Computed values

formula, symmetry, case, method, remark, result
HZO, Pmmn, "(010) slab, 7.1 Å film", r²SCAN, -, surface energy 1.23 J/m²
GaAlAs2, P3m1, -, PBEsol, -, computed smallest direct gap 0.706 eV
LiNbO3-type lithium tantalate, -, "(11-20) slab, 10.4 Å film", TPSS, -, electron affinity 3.11 eV
Pb4Sn2SeSTe4, Cm, -, HSE06, doubtful: it includes the strain energy of another functional's geometry, energy of mixing from Pb2SnSeTe2 and Pb2SnSTe2 in the Cm structure 0.613 meV/atom
Co3InSnS2, R-3m, "Al substituting for Sn, 1 in 4", PBE, -, substitution energy -0.08 eV
TiIrO4, Cmmm, -, PBEsol, -, lattice constant a 6.416 Å; lattice constant b 6.454 Å; lattice constant c 3.065 Å
Y4Sb2S3, P-6m2, -, PBE, -, volume 27.5 Å³ per atom
LaYO3, R32, -, r²SCAN, -, lattice constant a 6.031 Å; lattice constant c 15.27 Å; density 5.714 g/cm³; mean distance to the nearest neighbour 2.309 Å; shortest distance between two atoms 2.275 Å
B2 nickel monoaluminide, Pm-3m, "(110) slab, 8.2 Å film", PBEsol, doubtful: it includes the strain energy of another functional's geometry, surface energy 1.84 J/m²
Al2GaN3, P3m1, -, r²SCAN, -, lattice constant a 3.131 Å; lattice constant c 15.17 Å
La2Y3LuO9, Cm, "neutral Lu-on-Y antisite (LuY) (site 3 of 3), 30-atom cell, from the pure elements", LAK, doubtful: it includes the strain energy of another functional's geometry, defect formation energy 0.09 eV
Cd2Bi2S4IBr, Cm, -, r²SCAN, -, mean distance from Br to its 2 nearest neighbours 2.758 Å; mean distance from I to its 2 nearest neighbours 2.955 Å